DFT results

According to HSE, KNi2TeSe (Cmcm, #63) (remark: doubtful: the cell and its end members may not have kept one structure) has an excess enthalpy over a mechanical mixture of I4/mmm KNi2Te2 and I4/mmm KNi2Se2 of -35.89 meV per atom.
According to PBEsol+SOC, a (110) film of lanthanum antimonide (~15 Å thick, outermost La replaced by Lu) has a density of states within about 0.2 eV of the Fermi energy of 0.573 states/eV per atom.
According to WC, Pd4Pt2Ge3 (Amm2, #38) (remark: doubtful: it includes the strain energy of another functional's geometry) has a formation energy from the elements of -0.53 eV per atom.
At the HSE level, an Au4ZnGe(0 1 0) slab (Fddd, #70) (8.9 Å thin film) shows a density of states within about 0.2 eV of the Fermi energy of 0.321 states/eV per atom.
At the CAM-B3LYP level, MoInF6 (R-3, #148) shows a computed widest gap in the density of states around EF of 6.516 eV, a computed energy separation between the highest filled and lowest empty states of 6.516 eV and a largest atomic spin magnetic moment of 2.024 μB.
According to GGA-PBEsol, a neutral La-on-Pd antisite in La2Pd2In (P4/mbm, #127) (30-atom host supercell) has a density of states within about 0.4 eV of the Fermi energy of 0.721 states/eV per atom.
At the LDA level, TaVPt6 (P4/mmm, #123) shows a density of states within about 0.4 eV of the Fermi energy of 0.822 states/eV per atom, a near-EF spin polarization of 70.04 % and a largest atomic spin magnetic moment of 1.815 μB.
At the GGA-PBEsol level, S replacing I in cesium magnesium iodide (P6_3/mmc, #194) (1-in-18 replacement) shows an energy of substitution of 1.96 eV.
At the r2SCAN+rVV10 level, CaY2Se4 (Imma, #74) shows a formation energy from the elements of -2.23 eV per atom.
At the r²SCAN level, Y4Hf3 (I4/mmm, #139) shows a volume per atom of 27.8 Å3/atom.
According to HSE12s, the (100) surface of CrCuAl (P4/nmm) (8.8 Å film) has a computed E_gap of 0.00 eV.
At the r²SCAN level, HfNb2Fe9 (R-3m) shows a density of states within about 0.4 eV of the Fermi energy of 0.734 states/eV per atom, a near-EF spin polarization of 6.13 % and a largest atomic spin magnetic moment of 2.600 μB.
At the GGA-PBEsol level, Ge replacing Sb in Y2Pd6Sb3 (P31m, #157) (1-in-9 replacement) shows a density of states within about 0.4 eV of the Fermi energy of 0.433 states/eV per atom.
At the r²SCAN level, a Ge3C(11-20) slab (R-3m, #166) (7.3 Å thin film) shows a ⟨dNN⟩ of 2.063 Å, an extent of the slab's atomic coordinates along the surface normal of 6.936 Å and a minimum interatomic distance of 1.910 Å.
According to GGA-PBEsol, rock-salt aluminum nitride has a computed widest gap in the density of states around EF of 4.544 eV and a computed energy separation between the highest filled and lowest empty states of 4.544 eV. As measured, AlN (wurtzite, P63mc) has a band gap of 6.2 eV (300 K, direct).
According to PET-OMAD-S (machine-learned potential), a neutral Nb-on-Zr antisite in ZrNbRu2 (P4/mmm, #123) (relative to the pure elements, supercell of 32 atoms) has a defect formation enthalpy ΔHf of 1.02 eV.
According to HSE, Nb2VC2 (P4/mbm, #127) has a computed E_gap of 0.00 eV.
At the GGA-PBEsol level, an Au2Cu3(1 1 0) slab (Immm, #71) (8.6 Å thin film) shows a γ_surf of 1.34 J/m^2. Experimentally, Cu0.6Au0.4 (alloy) has a mean surface energy of 0.93 J/m² (1123 K).
At the GGA-PBEsol level, a VSnS4(1 1 0) slab (Imma, #74) (4.9 Å thin film) shows an electron work function of 5.36 eV.
At the r2SCAN+D3(BJ) level, CaBiTeSeBr (C2/m, #12) (remark: doubtful: it includes the strain energy of another functional's geometry) shows a formation energy from the elements of -1.30 eV per atom.
At the GGA-PBEsol level, a Rh2CoAl(11-20) slab (P3m1, #156) (4.0 Å thin film) shows an electron work function of 4.41 eV.
At the r²SCAN level, a Ta2Se3(1 1 0) slab (P2_1/m, #11) (8.9 Å thin film) shows a VBM depth below vacuum of 3.70 eV.
At the mBEEF level, CsKNa2SeTe (P4mm) shows a computed E_gap of 2.85 eV.
According to mBEEF, a neutral Pt monovacancy (site 1 of 5) in Mg3Pt12Bi (P4/mmm, #123) (relative to the pure elements, supercell of 32 atoms) (remark: doubtful: it includes the strain energy of another functional's geometry) has a defect formation enthalpy ΔHf of 2.47 eV.
According to vdW-DF2, Ag2ZnGeS4 (Pmn21) (remark: doubtful: it includes the strain energy of another functional's geometry) has a formation energy from the elements of -0.42 eV per atom. In the lab, Ag2ZnGeS4 (phase not stated) shows a formation enthalpy of -449.2 kJ/mol (298.15 K, from equilibrium with GeS, GeS2 and ZnS, extrapolated from about 500 K, EMF of galvanic cells).
At the rMS-RPBEl level, a Ca3Pd2As4(1 1 0) slab (C2/m, #12) (8.1 Å thin film) (remark: doubtful: it includes the strain energy of another functional's geometry) shows a γ_surf of 0.70 J/m^2.
At the r²SCAN level, a neutral Y monovacancy (next to 7 Au, 1 Sn and 6 Y) in Y6Au5Sn (Cmmm, #65) (36-atom host supercell) shows an average outward displacement of the defect's nearest neighbors of 0.003 Å and a maximum host-atom displacement of 0.638 Å.
At the r²SCAN level, a neutral Hf vacancy in Y2HfP3 (I4/mmm) (30-atom cell) shows a density of states within about 0.4 eV of the Fermi energy of 0.143 states/eV per atom.
According to LDA, GeGaSbSe (P3m1, #156) (remark: doubtful: it relaxed to a cell whose proportions differ from the given one's by over 8%) has a lowest zone-center optical phonon frequency (negative if imaginary) of 49.87 cm-1.
At the GGA-PBEsol level, Sc3MnS4 (Pm-3m) shows a formation energy from the elements of -1.63 eV per atom.
According to r2SCAN+rVV10, a SnPtO4(1 1 0) slab (I4_1md, #109) (4.6 Å thin film) has a γ_surf of 1.91 J/m^2.
At the v2-sregTM level, Ta2W3C5 (Amm2, #38) shows a density of states within about 0.4 eV of the Fermi energy of 0.503 states/eV per atom.